With HSE06 hybrid DFT, we obtain for the point defect Y(Sn) in rutile SnO2 in P4_2/mnm (charge +1, spin 1, about C2v symmetry, nucleus: Sn with 6 O at 2.00 to 2.16 Å, 2.16 Å from the atom with the most spin, mean of 2 alike) (remark: the isotropic part lacks core polarization) a tin-119 hyperfine tensor eigenvalue with the smallest absolute value of 58.7 MHz, an A(¹¹⁹Sn) principal value (middle in magnitude) of 60.8 MHz and a tin-119 hyperfine tensor eigenvalue with the largest absolute value of 66.8 MHz.